DFT results

O vacancy near the interface of La-doped HfO2/SiO2 on Si(001), 4.8 Å into the amorphous HfO2 from interface 2, the first interface of SiO2 with HfO2, total charge +1, reaction: H in the O vacancy → the vacancy + H on a nearby anion by HSE06 (remark: one path at one site in one model; the products have a lower arrangement; not checked against measurements) -> activation energy of the reverse reaction 0.65 eV, EFS − EIS 2.15 eV
Si DB backed by three N atoms near the interface of Si3N4 with the polar faces of Al0.25Ga0.75N, 1.0 Å into the amorphous Si3N4 from interface 2, the N face, (000-1), of Al0.25Ga0.75N against Si3N4, total charge 0, reaction: Si• + H2 → Si-H + H by RPBE (remark: one path at one site in one model; the products have a lower arrangement; not checked against measurements) -> activation energy of the reverse reaction 0.08 eV, EFS − EIS 0.57 eV
(10-10)-oriented β-Si3N4 covered by NH2 and NH species at respective areal densities of 4.5 and 4.5 per nm², etch step (*N)3Si(NH2) + HF(g) → (*N)3SiF + NH3(g) (HF replacing NH2), lateral cell size: 1.32 nm² by HSE06-D3(BJ)//r2SCAN+rVV10 (remark: r2SCAN+rVV10 missed its lab check on barriers; a higher saddle may lie on the way; the saddle covers only a later part of the step; the saddle covers only part of the step) -> energy barrier for the back reaction from the adsorbed product complex 1.71 eV
4H-SiC(0001) with a single hydrogen atom chemisorbed on each first-layer Si atom, etch step (*C)2SiF2 + HF(g) + H2O(g) → (*C)SiF3 + *CH + H2O(g) (HF breaking the Si-C back bond, with H2O as the proton's relay; once the site has reacted with 1 HF), lateral cell size: 0.98 nm² by r2SCAN+rVV10 (remark: this method missed its lab check on barriers; on the hexagonally stacked one of this polytype's two terraces; other bonds change too) -> energy barrier for the back reaction from the adsorbed product complex 2.65 eV